1. bare (0001)-oriented ruthenium surface, surface Ru atom (bonded to 9 Ru, and to Cl of the adsorbate; level with the adsorbate-free surface's top heavy atom; one of 7 alike) beside reacted WCl6 (split into Cl4W (on Ru) and 2 × Cl (on Ru)), coverage 0.99 per nm²: PBEsol ΔSCF on r2SCAN+rVV10 geometries (remark: its lab check passed, but had no case like this; other products may be lower) EB(Ru 3d5/2) (EF = 0, calibrated to one experimental line) 279.76 eV, Ru 3d5/2 BE shift from the substrate signal -0.23 eV
2. cubic zinc(II) selenide, As_Zn, charge +1: r2SCAN As-Se bond length (4 nearest Se atoms) 2.60 Å, harmonic arsenic–selenium stretch constant for the 4 closest selenium atoms 3.2 eV/Å²
3. the aqueous conversion of [Sr(C4H5O6)(H2O)7]⁺ (dodecahedral, singlet, ligand bound by 1 carboxyl O, protonated at alcohol O ×2 and carboxyl O) to [Sr(C4H5O6)(H2O)6]⁺ (capped square antiprismatic, singlet, ligand bound by 2 alcohol OH and 1 carboxyl O, protonated at carboxyl O and coordinated alcohol O ×2), balanced by liquid water; ligand, in any protonation state: L-tartrate: PBE0-D3(BJ)/SMD//B3LYP-D4 with no outer waters (remark: not checked against measurements) Gibbs energy change under standard-state conditions at 25 °C 15.4 kJ mol⁻¹
4. elementary step CH3O* → CH3* + O* on the Al/Cu-terminated θ-CuAl2(101) surface: harmonic transition-state theory on RPBE//rev-vdW-DF2 log10 kf(200 °C) in s⁻¹ -0.3, log10 kf(300 °C) in s⁻¹ 2.2, log10 kf(400 °C) in s⁻¹ 3.9, log10 kb (s⁻¹ per site, unit coverages) at 300 °C -6.8
5. Cl substituting for Co at the coincidence interface of B20 CoSi(001) with Ru(0001), one solute atom per 0.96 nm², matched at 5:15 surface cells, rotated by 11.6°, Ru strained by 2.5% and -1.4%: r2SCAN (remark: not checked against measurements; an idealized interface, with no sites tried inside the Ru; r2SCAN probably overstates its magnetism; may not be fully relaxed; the host has moments that may be an artifact; the interface was relaxed in a higher electronic state; the conductor would break within itself first) E_seg^FS from substitutional bulk CoSi to the Ru fracture surface (negative = favorable) -8.10 eV
6. Hf0.5Zr0.5O2/SiO2/Si(001), O atom (bonded to 1 H at 0.97 Å, 1 Si at 1.70 Å and 1 Zr at 2.22 Å; bonded to the added H; 2.3 Å into the amorphous SiO2 from the SiO2/Hf0.5Zr0.5O2 interface nearest the channel's lower face) at interstitial H (charge +1; 2.8 Å into the amorphous SiO2 from the SiO2/Hf0.5Zr0.5O2 interface nearest the channel's lower face) in a stack: HSE06 (remark: one small model of the interface) q_O (IAO, ground state) -0.80 e
7. Si-O• centre near the interface of SiO2 on Si(001), model 3, 5.3 Å into the amorphous SiO2 from interface 1, total charge 0, reaction: O-H → bare O + H on a nearby anion: HSE06 + transition-state theory with a kT/h prefactor (remark: one path at one site in one model; not checked against measurements) log10 of the ZPE-corrected forward rate constant in s⁻¹ at 125 °C -22.8, log10 of the ZPE-corrected forward rate constant in s⁻¹ at 400 °C -8.0, log10 of the backward rate constant in s⁻¹, including ZPE correction, at 125 °C 8.5, log10 of the backward rate constant in s⁻¹, including ZPE correction, at 400 °C 10.5
8. amorphous In-Ga-Zn-O (In:Ga:Zn = 1:2:1), Ga atom (bonded to 5 O at 1.86 to 2.03 Å), defect-free, quenched sample 7: LAK on r2SCAN geometries (remark: such values missed their lab check; a learned potential made the glass) ⁷¹Ga QCC (C_Q) -15.1 MHz